DFT results

Ru(10-11) with one Ru atom 0.3 Å below the surface replaced by Ag was studied in RPBE on rescaled rev-vdW-DF2 geometries (remark: the same calculation in rev-vdW-DF2 missed its lab check on pure metals), where its Ag-for-Ru substitution energy vs. solid silver and ruthenium equals 0.31 eV and its solute segregation energy (zero at the corresponding site 4.4 Å deep, negative where this site is more stable) equals -1.52 eV.
Within RPBE on rescaled rev-vdW-DF2 geometries, S substituting for one Si atom in the top layer of Si/Ti-terminated Ti5Si3(0001) (remark: the same calculation in rev-vdW-DF2 missed its lab check on pure metals) is found to have a substitution energy of S for Si (S referenced to gas-phase H2S minus H2, Si to solid Si) of -1.62 eV.
Within BEEF-vdW on rescaled rev-vdW-DF2 geometries, one hafnium atom incorporated substitutionally on the silicon sublattice of TiSi2 (C54 phase) 0.5 Å below the Si/Ti-terminated (131) surface (Hf relaxes to an off-site position, axes chosen so that a < b < c) (remark: the same calculation in rev-vdW-DF2 missed its lab check on pure metals) is found to have a Hf-for-Si substitution energy vs. solid hafnium and silicon of 0.07 eV and a solute segregation energy (zero at the corresponding site 4.6 Å deep, negative where this site is more stable) of -1.21 eV.